Simulation summary

HfO2: the (−111) surface of monoclinic HfO2 with 5 F and 1 H added, and 2 O removed, structure 62f6b6 by PBEsol → energy from the start -0.07 eV
Si: silicon with 1 As and 1 B added, and 3 Si removed, structure b7c446 by r2SCAN meta-GGA → energy from the start -0.41 eV
Al2O3: α-Al2O3 with 1 C and 2 H added, structure 7e07cb by PBEsol → energy from the start -0.03 eV
SiC: 4H-SiC with 3 O added and 1 C removed, in charge state +2, structure 8d5e4d by r2SCAN meta-GGA → energy from the start -2.64 eV
ZrO2: monoclinic ZrO2 with 1 C, 1 N and 1 H added, and 1 O removed, structure c9f09f by PBEsol → energy from the start 0.25 eV
GaN: the GaN(10−10) surface with 1 Mg and 1 O added, structure 42d90c by PBEsol → energy from the start 0.85 eV
Ru: the Ru(0001) surface with 2 O and 1 H added, structure b42e0d by PBEsol → energy from the start -1.00 eV
SiO2: α-quartz with 1 F and 2 H added, in charge state −1, structure 25c781 by PBEsol → energy from the start -0.32 eV